- SrBi2Se4 (space group R-3m): r2SCAN+rVV10 modulus of the bismuth nuclear quadrupole coupling e²Qq/h 36.8 MHz, maximum bismuth nuclear quadrupole resonance (NQR) frequency 6.14 MHz
- Zn$_6$TiSc$_2$ (space group P6/mmm, hexagonal): r²SCAN modulus of the titanium nuclear quadrupole coupling e²Qq/h 23.9 MHz, maximum titanium nuclear quadrupole resonance (NQR) frequency 5.13 MHz, Zn-site V$_{zz}$ 6.70 ×10²¹ V/m², Zn-site field-gradient asymmetry parameter 0.03, modulus of the zinc nuclear quadrupole coupling e²Qq/h 19.8 MHz, maximum zinc nuclear quadrupole resonance (NQR) frequency 5.93 MHz
- Be2MnBr6 (space group Ibam): r2SCAN+U+rVV10 modulus of the manganese nuclear quadrupole coupling e²Qq/h 15.4 MHz, maximum manganese nuclear quadrupole resonance (NQR) frequency 4.19 MHz
- LaPt4CuGa2 (space group R-3m): r²SCAN modulus of the copper nuclear quadrupole coupling e²Qq/h 3.50 MHz, maximum copper nuclear quadrupole resonance (NQR) frequency 1.75 MHz, Ga-site V$_{zz}$ 6.09 ×10²¹ V/m², Ga-site field-gradient asymmetry parameter 0.00, modulus of the gallium nuclear quadrupole coupling e²Qq/h 25.2 MHz, maximum gallium nuclear quadrupole resonance (NQR) frequency 12.6 MHz
- NbTa$_2$Sb (space group P4$_2$/mmc, tetragonal): r²SCAN modulus of the niobium nuclear quadrupole coupling e²Qq/h 3.84 MHz, maximum niobium nuclear quadrupole resonance (NQR) frequency 0.640 MHz, Sb-site V$_{zz}$ 1.69 ×10²¹ V/m², Sb-site field-gradient asymmetry parameter 0.59, modulus of the antimony nuclear quadrupole coupling e²Qq/h 22.2 MHz, maximum antimony nuclear quadrupole resonance (NQR) frequency 6.29 MHz
- Mg5Pd4Zn4 (space group I4/m): r²SCAN modulus of the zinc nuclear quadrupole coupling e²Qq/h 13.8 MHz, maximum zinc nuclear quadrupole resonance (NQR) frequency 3.95 MHz
- ScCuGe (space group Pnma): r²SCAN modulus of the copper nuclear quadrupole coupling e²Qq/h 6.26 MHz, maximum copper nuclear quadrupole resonance (NQR) frequency 3.25 MHz, Ge-site V$_{zz}$ 7.03 ×10²¹ V/m², Ge-site field-gradient asymmetry parameter 0.27, modulus of the germanium nuclear quadrupole coupling e²Qq/h 33.3 MHz, maximum germanium nuclear quadrupole resonance (NQR) frequency 5.52 MHz
- BaGeRuO5 (space group C2/c): r²SCAN modulus of the germanium nuclear quadrupole coupling e²Qq/h 6.49 MHz, maximum germanium nuclear quadrupole resonance (NQR) frequency 1.08 MHz, Ru-site V$_{zz}$ 4.49 ×10²¹ V/m², Ru-site field-gradient asymmetry parameter 0.93, modulus of the ruthenium nuclear quadrupole coupling e²Qq/h 49.9 MHz, maximum ruthenium nuclear quadrupole resonance (NQR) frequency 13.4 MHz
- GaPdNiLa (space group R3m, rhombohedral): r²SCAN modulus of the nickel nuclear quadrupole coupling e²Qq/h 15.1 MHz, maximum nickel nuclear quadrupole resonance (NQR) frequency 7.55 MHz, Pd-site V$_{zz}$ 12.0 ×10²¹ V/m², Pd-site field-gradient asymmetry parameter 0.00, modulus of the palladium nuclear quadrupole coupling e²Qq/h 191 MHz, maximum palladium nuclear quadrupole resonance (NQR) frequency 57.3 MHz
- costibite CoSbS (space group Pmn2$_1$, orthorhombic): r²SCAN modulus of the antimony nuclear quadrupole coupling e²Qq/h 489 MHz, maximum antimony nuclear quadrupole resonance (NQR) frequency 145 MHz, S-site V$_{zz}$ 5.73 ×10²¹ V/m², S-site field-gradient asymmetry parameter 0.90, modulus of the sulfur nuclear quadrupole coupling e²Qq/h 9.62 MHz, maximum sulfur nuclear quadrupole resonance (NQR) frequency 5.42 MHz
- NiAlAm3S7 (space group P63): r²SCAN modulus of the aluminum nuclear quadrupole coupling e²Qq/h 0.840 MHz, maximum aluminum nuclear quadrupole resonance (NQR) frequency 0.252 MHz
- Nb$_2$LaRb$_2$O$_7$ (space group Cmcm, orthorhombic): r²SCAN modulus of the lanthanum nuclear quadrupole coupling e²Qq/h 35.5 MHz, maximum lanthanum nuclear quadrupole resonance (NQR) frequency 7.56 MHz, Nb-site V$_{zz}$ -4.02 ×10²¹ V/m², Nb-site field-gradient asymmetry parameter 0.19, modulus of the niobium nuclear quadrupole coupling e²Qq/h 31.1 MHz, maximum niobium nuclear quadrupole resonance (NQR) frequency 5.16 MHz